Calculated properties

Cu2In2O5 (space group #13) by DFT-r2SCAN → effective electron mass at 3° to the a* axis 0.28 m_0, conduction-band effective mass along b 0.36 m_0, electron effective mass at 3° from the c axis 0.39 m_0
C16H10N4O5 (space group #15) by r2SCAN+rVV10 → electron effective mass at 7° from the normal to the ab plane 2.0 m_0, effective electron mass at 7° to the a direction 4.5 m_0, conduction-band effective mass along b 13 m_0
CaYAuS3 (space group #63) by DFT-r2SCAN → electron mass parallel to the a-axis 0.48 m_0, effective mass of electrons along the crystallographic c axis 0.85 m_0, conduction-band effective mass along b 0.93 m_0
Fr2AgF6 (space group #139) by DFT-r2SCAN → effective mass of conduction electrons within the a–b plane 23 m_0, effective mass of electrons along the crystallographic c axis 12 m_0
Os2OBr8 (space group #12) by r2SCAN+rVV10 → effective electron mass at 12° to the a direction 2.3 m_0, conduction-band effective mass along b 2.7 m_0, electron effective mass at 12° from the normal to the ab plane 7.0 m_0
GaV3O9 (space group #15) by DFT-r2SCAN → electron effective mass at 7° from the c axis 3.3 m_0, effective electron mass at 7° to the a* axis 4.6 m_0, conduction-band effective mass along b 5.7 m_0
Ag(HF2)F3 (space group #2) by r2SCAN+rVV10 → electron mass parallel to the a-axis 0.14 m_0, electron effective mass at 18° from the normal to the ab plane 25 m_0
Ca3Th2ZrN6 (space group #12) by DFT-r2SCAN → effective mass of electrons along the crystallographic c axis 0.30 m_0, conduction-band effective mass along b 0.32 m_0, me* (⊥ bc) 2.0 m_0
Li8P2S (space group #71) by DFT-r2SCAN → effective mass of electrons along the crystallographic c axis 0.36 m_0, electron mass parallel to the a-axis 0.41 m_0, conduction-band effective mass along b 0.88 m_0
CuZn(SO4)2 (space group #12) by DFT-r2SCAN → me* (⊥ bc) 6.4 m_0, conduction-band effective mass along b 11 m_0
LiAg2UCl8 (space group #10) by r2SCAN+rVV10 → electron mass parallel to the a-axis 7.2 m_0, me* (⊥ ab) 48 m_0, conduction-band effective mass along b 48 m_0
Rb3Sc(BO3)2 (space group #164) by DFT-r2SCAN → effective mass of conduction electrons within the a–b plane 0.75 m_0, effective mass of electrons along the crystallographic c axis 0.46 m_0
CuMoO4 (space group P-1) by DFT-r2SCAN → me* at 25° from b 2.6 m_0, effective electron mass at 19° to the a direction 16 m_0, electron effective mass at 6° from the normal to the ab plane 33 m_0
PbPdP2O7 (space group #62) by DFT-r2SCAN → effective mass of electrons along the crystallographic c axis 2.7 m_0, conduction-band effective mass along b 5.0 m_0, electron mass parallel to the a-axis 8.7 m_0
Na2La2Ti3O10 (space group I4/mmm) by DFT-r2SCAN → effective mass of conduction electrons within the a–b plane 0.44 m_0
Li4CaP2 (space group R-3m) by DFT-r2SCAN → effective mass of conduction electrons within the a–b plane 0.60 m_0, effective mass of electrons along the crystallographic c axis 0.33 m_0
KBe2ScCl8 (space group #148) by r2SCAN+rVV10 → effective mass of conduction electrons within the a–b plane 5.5 m_0
SrSiO3 (space group R-3c) by DFT-r2SCAN → effective mass of conduction electrons within the a–b plane 0.50 m_0, effective mass of electrons along the crystallographic c axis 0.45 m_0
Cs2CaZnAs2 (space group #72) by r2SCAN+rVV10 → electron mass parallel to the a-axis 0.38 m_0, effective mass of electrons along the crystallographic c axis 0.48 m_0, conduction-band effective mass along b 0.96 m_0
C14H11N3O2S (space group #2) by r2SCAN+rVV10 → electron mass parallel to the a-axis 2.0 m_0
CsTiSe3 (space group #2) by r2SCAN+rVV10 → effective electron mass at 6° to the a direction 0.73 m_0, electron effective mass at 12° from the normal to the ab plane 1.5 m_0
Lu2Br3 (space group #12) by r2SCAN+rVV10 → conduction-band effective mass along b 0.85 m_0, electron effective mass at 6° from the c axis 1.7 m_0, effective electron mass at 6° to the a* axis 3.3 m_0
Tl2Sc2TeS6 (space group #12) by r2SCAN+rVV10 → conduction-band effective mass along b 0.23 m_0, electron effective mass along a direction 3° from [101] 0.31 m_0, electron effective mass along a direction 13° from [10−1] 1.2 m_0
LiTlCdO3 (space group #11) by DFT-r2SCAN → electron effective mass at 10° from the normal to the ab plane 0.22 m_0, effective electron mass at 10° to the a direction 0.26 m_0, conduction-band effective mass along b 0.27 m_0